Computed values

## gaseous SeMe(NEt2)⁻, doublet, in loosely held pieces, anion of: (diethylamido)(methyl)selenium
ωB97X-D3(BJ) results
Hirshfeld charge on Se: -0.62 e
Hirshfeld spin density on Se: 0.03